Nb24Te7Br (space group Cmmm), far pair by r2SCAN+SOC (remark: doubtful: it includes the strain energy of another functional's geometry) → interaction energy of the pair (negative for attraction) 0.073 eV
Hf4IrAu (space group P4/mmm, no. 123) by SevenNet-0 (machine-learned potential) → shear modulus (Hill average) 20.07 GPa, Young's modulus (Hill average) 57.37 GPa, elastic constant C11 163.6 GPa, elastic constant C12 131.8 GPa, elastic constant C13 121.5 GPa, elastic constant C33 145.6 GPa
MnNiS4, P incorporated on the S sublattice (P_S) (next to 1 Mn and 2 Ni) in a sheet, 1 in 24 by DFT-r2SCAN (remark: doubtful) → ionization energy 5.84 eV
isoferroplatinum (FePt3) by r2SCAN+rVV10 (remark: not the ground state) → density of states within about 0.4 eV of the Fermi level 0.767 states/eV per atom, spin polarisation near the Fermi level -29.04 %, largest spin moment on one atom 3.592 μB; vs expt.: ordered moment 3.3 μB (for Fe)
Y2Ir3GaSi4 (space group P-4m2, no. 115) by DFT (LDA) → density of states within about 0.4 eV of the Fermi level 0.485 states/eV per atom
Co5Pt2 (space group C2/m), (001) surface, 17.1 Å film by DFT-r2SCAN (remark: doubtful: it includes the strain energy of another functional's geometry) → surface energy 2.03 J/m2
RuFeRhGa (space group F-43m, no. 216), (110)-oriented surface, 8.4 Å film by DFT-HSE06 → net moment 1.19 μB/atom
FrNaTe (space group P4/nmm, no. 129) by DFT-HSE06 → theoretical band gap 2.41 eV